Computed values

Compound; Symmetry; Case; Method; Remark; Result
MgCd2Zn3S6 (10-10); P31m; 17.6 Å thick film; hybrid DFT (HSE06); -; "mean distance to the nearest neighbour 2.369 Å; distance between the film's outermost nuclei 16.32 Å; shortest distance between two atoms 2.257 Å"
CaZn3RuO6; R-3c; -; DFT (PBEsol); doubtful: the cell and its end members may not have kept one structure; energy of mixing from Ca4RuO6 and Zn4RuO6 in the R-3c structure 64.67 meV/atom